Calculated properties

Calculations on monoclinic CeAsO₃ (P2₁/c) with r2SCAN+U yield a fully spin-polarised energy range at the top of the valence band of 1.49 eV and a fully spin-polarised energy range at the bottom of the conduction band of 0.49 eV. Calculations on monoclinic CaLaFeMoO₆ (Pc) with r2SCAN+U yield a fully spin-polarised energy range at the top of the valence band of 1.22 eV and a fully spin-polarised energy range at the bottom of the conduction band of 1.27 eV.